DFT results

We ran B2GP-PLYP-D3(BJ)//ωB97X-D3(BJ) on the gas-phase ion-pair formation e⁻ + Ti(NMe2)(OH) → Ti(NMe2)⁺ + OH⁻ + e⁻ (remark: not checked against measurements; an electronic state is unsure) and found that its 0 K thermochemical limit for the reaction is 9.46 eV.
We ran r²SCAN-D4//ωB97X-D3(BJ) on the gas-phase dissociative electron attachment e⁻ + S(OH)(OiPr) → S(OH)⁻ + OiPr (remark: not checked against measurements) and found that its 0 K thermochemical limit for the reaction is 1.16 eV.
We ran B2GP-PLYP-D3(BJ)//ωB97X-D3(BJ) on the gas-phase dissociative ionization e⁻ + CFCl2Br → CCl2Br⁺ + F + 2 e⁻ (remark: this method's mean absolute error is over its lab check's limit) and found that its 0 K thermochemical limit for the reaction is 12.27 eV.
We ran B2GP-PLYP-D3(BJ)//ωB97X-D3(BJ) on the gas-phase dissociative ionization e⁻ + GaMe3(NMe3) → GaMe2(NMe3)⁺ + CH3 + 2 e⁻ (remark: not checked against measurements) and found that its 0 K thermochemical limit for the reaction is 7.96 eV.
We ran r²SCAN-D4//ωB97X-D3(BJ) on the gas-phase dissociative ionization e⁻ + Sn(tBu)(NMe2) → Sn(NMe2) + tBu⁺ + 2 e⁻ (remark: not checked against measurements) and found that its 0 K thermochemical limit for the reaction is 8.41 eV.
We ran CCSD(T)//ωB97X-D3(BJ) on the reaction SI₂(g) + e⁻ → SI⁺(g) + I(g) + 2e⁻ (remark: not checked against measurements) and found that its 0 K thermochemical limit for the reaction is 10.52 eV.
We ran CCSD(T)//ωB97X-D3(BJ) on the loss of O⁻ from InOI on gas-phase electron attachment to leave neutral InI (remark: not checked against measurements) and found that its 0 K thermochemical limit for the reaction is 1.02 eV.
We ran ωB97M-V//ωB97X-D3(BJ) on the gas-phase dissociative electron attachment e⁻ + Ru(EtCp)Et(CO)2 → Ru(EtCp)Et(CO)⁻ (rearranged) + CO (remark: not checked against measurements) and found that its 0 K thermochemical limit for the reaction is 0.69 eV.
We ran B2GP-PLYP-D3(BJ)//ωB97X-D3(BJ) on the gas-phase dissociative ionization e⁻ + GeH3(vinyl) → GeH2(vinyl) + H⁺ + 2 e⁻ (remark: not checked against measurements) and found that its 0 K thermochemical limit for the reaction is 17.04 eV.
When the gas-phase dissociative electron attachment e⁻ + Ir(CO)(PMe3) → Ir(PMe3)⁻ + CO is calculated with PBE0-D3(BJ)//ωB97X-D3(BJ) (remark: not checked against measurements; includes a large, rough spin-orbit shift; a ground state's spin is unsure), the 0 K thermochemical limit for the reaction is 2.45 eV.
When the gas-phase dissociative ionization e⁻ + 2-C5F8 → CF3CF2CCCF2⁺ + F + 2 e⁻ (parent molecule: octafluoro-2-pentyne) is calculated with PBE0-D3(BJ)//ωB97X-D3(BJ), the 0 K thermochemical limit for the reaction is 13.30 eV.
We ran r²SCAN-D4//ωB97X-D3(BJ) on the gas-phase dissociative ionization e⁻ + InCl(OiPr) → In(OiPr) + Cl⁺ + 2 e⁻ (remark: not checked against measurements) and found that its 0 K thermochemical limit for the reaction is 15.31 eV.
We ran r²SCAN-D4//ωB97X-D3(BJ) on dissociative electron attachment to gas-phase SiFCl yielding SiF⁻ + Cl (remark: not checked against measurements) and found that its 0 K thermochemical limit for the reaction is 3.62 eV.
When the gas-phase dissociative ionization e⁻ + SiCl(NMe2)2 → SiCl(NMe2) + NMe2⁺ + 2 e⁻ is calculated with ωB97M-V//ωB97X-D3(BJ) (remark: not checked against measurements; a ground state's spin is unsure; the ion is taken intact, though it has a lower isomer), the 0 K thermochemical limit for the reaction is 10.61 eV.
When the gas-phase ion-pair formation e⁻ + Ni(CO) → Ni⁻ + CO⁺ + e⁻ is calculated with B2GP-PLYP-D3(BJ)//ωB97X-D3(BJ) (remark: not checked against measurements; the double hybrid and the other functionals disagree), the 0 K thermochemical limit for the reaction is 15.84 eV.
We ran B2GP-PLYP-D3(BJ)//ωB97X-D3(BJ) on the gas-phase dissociative electron attachment e⁻ + Ga(vinyl)3 → Ga(vinyl)2⁻ + C2H3 (remark: not checked against measurements) and found that its 0 K thermochemical limit for the reaction is 2.43 eV.
We ran B2GP-PLYP-D3(BJ)//ωB97X-D3(BJ) on electron-impact ion-pair formation from gas-phase TaH₄ giving TaH₃⁺ and H⁻ (remark: not checked against measurements) and found that its 0 K thermochemical limit for the reaction is 10.17 eV.
We ran r²SCAN-D4//ωB97X-D3(BJ) on the gas-phase ion-pair formation e⁻ + LaCl3(PH3) → LaCl3⁻ + PH3⁺ + e⁻ (remark: not checked against measurements) and found that its 0 K thermochemical limit for the reaction is 8.83 eV.
We ran CCSD(T)//ωB97X-D3(BJ) on the gas-phase ion-pair formation e⁻ + 1,3,5-C6H3F3 → C6H3F2⁺ (SMILES Fc1c[c]cc(F)c1) + F⁻ + e⁻ (parent molecule: 1,3,5-trifluorobenzene) (remark: not checked against measurements) and found that its 0 K thermochemical limit for the reaction is 10.99 eV.
We ran ωB97M-V//ωB97X-D3(BJ) on electron-impact ion-pair formation from gas-phase IrF₃(OH) giving IrF₂(OH)⁺ and F⁻ (remark: not checked against measurements) and found that its 0 K thermochemical limit for the reaction is 10.23 eV.
We ran r²SCAN-D4//ωB97X-D3(BJ) on the gas-phase dissociative ionization e⁻ + FeCpH(CO)2 → FeCp(CO)2⁺ + H + 2 e⁻ (remark: not checked against measurements) and found that its 0 K thermochemical limit for the reaction is 10.09 eV.
When the gas-phase ion-pair formation e⁻ + ZrCl3(NEtMe) → ZrCl2(NEtMe)⁺ (rearranged) + Cl⁻ + e⁻ is calculated with r²SCAN-D4//ωB97X-D3(BJ) (remark: not checked against measurements), the 0 K thermochemical limit for the reaction is 8.01 eV.
We ran ωB97M-V//ωB97X-D3(BJ) on the gas-phase dissociative electron attachment e⁻ + TiCl(OMe)3 → TiCl(OMe)2⁻ + OCH3 (remark: not checked against measurements; a ground state's spin is unsure) and found that its 0 K thermochemical limit for the reaction is 3.18 eV.
We ran PBE0-D3(BJ)//ωB97X-D3(BJ) on the gas-phase ion-pair formation e⁻ + Zr(NMe2)(OH) → Zr(NMe2)⁺ (rearranged) + OH⁻ + e⁻ (remark: not checked against measurements; a ground state's spin is unsure) and found that its 0 K thermochemical limit for the reaction is 9.37 eV.